When HfSiC2 in P63mc is calculated with PBEsol, the lowest optical phonon frequency at Γ (imaginary shown as negative) is 17.63 cm-1. When Al4HfTiC5 in #160 is calculated with MACE-MPA-0 (machine-learned potential), the lowest optical phonon frequency at Γ (imaginary shown as negative) is 92.04 cm-1. When GeNiSi in #216 is calculated with MACE-MPA-0 (machine-learned potential), the lowest optical phonon frequency at Γ (imaginary shown as negative) is 198.1 cm-1. When MgHgZnTe3 in Imm2 is calculated with PET-OMAD-S (machine-learned potential), the lowest optical phonon frequency at Γ (imaginary shown as negative) is 22.59 cm-1. We ran PBEsol on TlAlSSe in #160 (lattice fixed to that of TlGaSSe) and found that its lowest optical phonon frequency at Γ (imaginary shown as negative) is 45.95 cm-1. We ran Stillinger-Weber (force field) on wurtzite cadmium telluride in #186 ((0001) plane strained biaxially by -0.5%) and found that its lowest optical phonon frequency at Γ (imaginary shown as negative) is 53.43 cm-1. We ran SevenNet-l3i5+D3(BJ) (machine-learned potential) on SnGeSb4Te8 in #1 and found that its lowest optical phonon frequency at Γ (imaginary shown as negative) is 26.71 cm-1. When L10 PdZn in P4/mmm (+2% uniaxial strain along [100], other dimensions held) is calculated with PW91, the lowest optical phonon frequency at Γ (imaginary shown as negative) is 149.9 cm-1. When CsCl-type ruthenium aluminide (+2% (111) biaxial strain, out-of-plane dimension fixed) is calculated with PBEsol, the lowest optical phonon frequency at Γ (imaginary shown as negative) is 287.9 cm-1. When ordered Sn0.25Ge0.75O2 in #3 (+2% [001] uniaxial strain) is calculated with PBEsol, the lowest optical phonon frequency at Γ (imaginary shown as negative) is 158.2 cm-1, the ε∞ (isotropic average) is 4.746 and the n∞ (orientational average) is 2.179. When Cs4ZrGeCl12 in #166 is calculated with PET-OMat-S (machine-learned potential), the lowest optical phonon frequency at Γ (imaginary shown as negative) is 22.45 cm-1. We ran PET-OMAD-S (machine-learned potential) on Al2AsSb in R3m (+2% biaxial strain in the (11-20) plane, other dimensions held) and found that its lowest optical phonon frequency at Γ (imaginary shown as negative) is 64.35 cm-1. We ran SevenNet-l3i5 (machine-learned potential) on Mg6S5Te in #156 and found that its lowest optical phonon frequency at Γ (imaginary shown as negative) is 33.93 cm-1. When HfZr in Cm is calculated with PET-MAD-S 1.6 (machine-learned potential), the lowest optical phonon frequency at Γ (imaginary shown as negative) is 69.57 cm-1. When ordered Hf0.5Zr0.5O2 in #115 ((001) plane strained biaxially by +1.5%) is calculated with PBEsol, the lowest optical phonon frequency at Γ (imaginary shown as negative) is 53.79 cm-1 and the ε∞ (isotropic average) is 5.386. We ran RPBE on PbCdSeTe in R3m (at 8 GPa) and found that its lowest optical phonon frequency at Γ (imaginary shown as negative) is 80.06 cm-1. We ran EAM (force field) on hcp Ag in P63/mmc (+1.2% biaxial strain in the (10-10) plane) and found that its lowest optical phonon frequency at Γ (imaginary shown as negative) is 71.29 cm-1. We ran PBEsol on ZrWC2 in #187 ((0001) plane strained biaxially by -2%) and found that its lowest optical phonon frequency at Γ (imaginary shown as negative) is 150.2 cm-1. When HfZrTi2O8 in #35 (+0.5% [100] uniaxial strain) is calculated with PBEsol, the lowest optical phonon frequency at Γ (imaginary shown as negative) is 38.95 cm-1. When ZrNiGe2 in #71 is calculated with PET-OMat-S (machine-learned potential), the lowest optical phonon frequency at Γ (imaginary shown as negative) is -57.02 cm-1. When PbGe3 in #63 is calculated with PET-OMat-S (machine-learned potential), the lowest optical phonon frequency at Γ (imaginary shown as negative) is 28.61 cm-1. When strontium cyanamide in #166 (lattice fixed to that of CaCN2) is calculated with PBE, the lowest optical phonon frequency at Γ (imaginary shown as negative) is 267.3 cm-1, the ε∞ (isotropic average) is 3.458, the n∞ (orientational average) is 1.859 and the birefringence Δn (ne − no) is 0.497. When Cu2Mn2AsP in #99 is calculated with SevenNet-l3i5 (machine-learned potential) (remark: not the ground state), the lowest optical phonon frequency at Γ (imaginary shown as negative) is 91.78 cm-1. We ran MACE-MPA-0 (machine-learned potential) on Sb2TlP3 in #187 and found that its lowest optical phonon frequency at Γ (imaginary shown as negative) is 20.71 cm-1.